First-principles data

* Sc at the coincidence interface of Cu(111) with Al-terminated α-Al2O3(0001), substituting on the most open Cu site, one solute atom per 0.72 nm², matched at 13:4 surface cells, rotated by 13.9°, Al2O3 strained by -4.2% and -4.2%: r2SCAN (remark: not checked against measurements; an idealized interface, with no sites tried inside the Al2O3; the cell's two interfaces act on each other across the thin layer; the solute relaxes over 1 Å off that site) segregation energy from a substitutional site in bulk Cu (negative if bound) -2.35 eV
* reaction Ir(MeCp)(chd)* → Ir(cyclo[C(CH2)CHCHCHCH])(chd)* + H* on Ir(111) precovered with 5.6 CO per nm², 1.61 nm² cell, chd: 1,3-cyclohexadiene: harmonic transition-state theory on r²SCAN+rVV10//rev-vdW-DF2 (remark: the same calculation in rev-vdW-DF2 missed its lab check on clean surfaces' barriers; includes a transfer of charge that depends on the cell, and is probably overstated; may be too fast, as any rise to the separated fragments isn't counted) log10 of the forward rate constant in s⁻¹ (200 °C) 8.4, log10 of the forward rate constant in s⁻¹ (300 °C) 9.1, log10 of the forward rate constant in s⁻¹ (400 °C) 9.6
* Ga(OH)<sub>2</sub>(H<sub>2</sub>O)-AsH<sub>2</sub> + H<sub>2</sub>O<sub>2</sub> reaction in water (Ga–As bond oxidation, cluster model of GaAs), 3 additional explicit water molecules, 1 M etchant, stepwise oxidation: ωB97M-V/SMD//B3LYP-D4 (remark: this method missed its lab check; probably too high, as this functional overestimates saddles with a long O-O bond; includes the metal's uptake of water; the metal may hold too few waters) electronic energy of the second transition state relative to the separated reactants (Ga-O forms, As-O forms, Ga-As breaks and O-O breaks) 54.6 kJ/mol
* reaction Mo((CH3)3CN)2(N(CH3)2)2(g) + 2/3 Si3H8(g) → MoSi2(s) + 2 (CH3)3CNH2(g) + 2 CH3NCH2(g) + 5/3 H2(g): r²SCAN+rVV10//rev-vdW-DF2 (remark: this method missed its lab check, putting depositions too far uphill) electronic reaction energy -1.12 eV, reaction free energy with each gas at 1 bar (200 °C) -3.59 eV, reaction free energy with each gas at 1 bar (300 °C) -4.09 eV, reaction free energy with each gas at 1 bar (400 °C) -4.58 eV
* amorphous mixed oxide of indium, gallium and zinc in the atomic proportions 1:2:1, H atom (neighbours Ga at 1.66 Å (which has 4 O), Ga at 1.75 Å (4 O); nearest O at 2.35 and 2.40 Å) at an O vacancy with one H 3.9 Å away (charge -1; as H on metal; the missing O was bonded to 1 In, 2 Ga and 1 Zn; the metals nearest to the vacant site are Ga at 1.8 Å, In at 2.0 Å, In at 2.2 Å, Zn at 2.5 Å and In at 3.2 Å): LAK on r²SCAN geometries (remark: such values missed their lab check, which had only other elements; a learned potential made the glass; the structure isn't a minimum in HSE06; metals trap two of the electrons, and in HSE06 such forms are almost never as stable as charge +1) quadrupole coupling C_Q of ²H 0.092 MHz, field-gradient asymmetry η 0.12
* Ni3Si (space group Pm-3m), Sn on Ni's site: r2SCAN (remark: not checked against measurements) solution energy (against bulk Sn and bulk Ni) 1.97 eV
* Zn (space group P6<sub>3</sub>/mmc), cleavage fracture on (11-20) planes, 4.52 Å × 9.84 Å simulation cell, separated along a stepped cut: r²SCAN+rVV10 on r²SCAN geometries (remark: not checked against measurements; may depend on the slab's thickness) relaxed work of separation (both faces together, for the lowest structure found in r2SCAN) 2.07 J/m²
* N vacancy with added O near the interface of SiO2 on Si3N4 (model 2), z = 0.0 Å into amorphous Si<sub>3</sub>N<sub>4</sub>, with z = 0 at interface 1: HISS (remark: one site in one model; its rebonding leaves an atom further out short of a bond; not checked against measurements) binding energy (positive if bound) relative to a free O atom (charge +1 before and after) 8.12 eV
* α-cristobalite SiO<sub>2</sub>(101) surface with 4.9 single silanol groups per nm², band of the rock of CH3 bonded to Hf (the higher in wavenumber of 2 such; one mode per cell) at the reacting site after the step O-H* + Hf(MeCp)2Me(OMe) → O-Hf(MeCp)2Me* + MeOH, 1.6 nm² supercell: PBEsol (remark: not checked against measurements; the product may have lower forms) infrared intensity (per cell, field normal to the surface) 1.8 km/mol
* fluorinated (10-10)-oriented wurtzite ZnO, fluorine areal density 11.9×10¹⁴ cm⁻², ligand transfer F* + AlF(CH3)2 → CH3* + AlF2(CH3), which hands CH3 to a top Zn atom (originally bonded to 4 F and 1 O), surface unit cell of 1.34 nm²: r²SCAN+rVV10 (remark: this method missed its lab check on barriers; a higher saddle may lie on the way; a more strongly bound state lies off this path; the surface is metastable, as it has a lower form) overall barrier (largest rise from any state to a later one, desorption included) 1.91 eV
* amorphous In-Zn oxide (In:Zn = 1:5), Zn atom (bonded to 4 O; to 5 O without the defect; 3.90 Å from the defect) at interstitial H (charge -1; as H on metal; nearest metals Zn at 1.7 Å, Zn at 1.7 Å, Zn at 2.6 Å, In at 2.6 Å and In at 3.3 Å): LAK on r²SCAN geometries (remark: such values missed their lab check; a learned potential made the glass; usually not the lowest form at this charge) quadrupole coupling C_Q of ⁶⁷Zn -14.7 MHz
* amorphous ternary oxide containing indium and gallium in a mole ratio of 1 to 2, Ga atom (bonded to 5 O; 2.57 Å from the defect) at interstitial H (charge -1; as a hydroxyl; nearest metals Ga at 2.5 Å, Ga at 2.6 Å, In at 2.8 Å, In at 3.0 Å and In at 3.1 Å): r2SCAN (remark: such values missed their lab check; a learned potential made the glass; metals trap two of the electrons, and in HSE06 such forms are almost never as stable as charge +1; includes a lasting rearrangement of the glass) quadrupole coupling C_Q of ⁷¹Ga 26.6 MHz, field-gradient asymmetry η 0.56
* RhAl (space group Pm-3m), Ag on Al's site: PBEsol on r²SCAN geometries (remark: not checked against measurements) solution energy (against bulk Ag and bulk Al) 2.25 eV
* amorphous In-Ga-Zn oxide (In:Ga:Zn = 5:1:3), O atom (bonded to 4 In; 3.31 Å from the defect) at interstitial H (charge +1; as a hydroxyl; nearest metals In at 2.5 Å, In at 2.6 Å, Zn at 2.6 Å, In at 2.7 Å and Zn at 2.7 Å): LAK on r²SCAN geometries (remark: such values missed their lab check; a learned potential made the glass) quadrupole coupling C_Q of ¹⁷O -1.48 MHz
* (001)-oriented o-HfO<sub>2</sub> (Pca2_1) between two shorted SrVO<sub>3</sub>(001) electrodes terminated by VO<sub>2</sub> planes, film of 8 cation planes, cubic perovskite SrVO<sub>3</sub> strained to match the film, sharp interfaces with a single domain, polarization referenced to cubic fluorite: LDA on r²SCAN+rVV10 geometries (remark: the same calculation in r2SCAN+rVV10 missed its lab check; the electrode is strained by up to 7.2%; an electrode reconstructed; sensitive to spin; includes any change in the interface's bonding) change in the electron barrier on polarization switching (pointing away from the electrode minus toward it) -0.81 eV
* Ge at the Σ3 (110) twist grain boundary in bcc Mo, most stable site, one solute atom per 0.84 nm²: r2SCAN shortest Ge-Mo distance from the solute 2.69 Å, Bader charge of the Ge solute -0.59 e, Voronoi volume of the Ge solute 15.8 Å³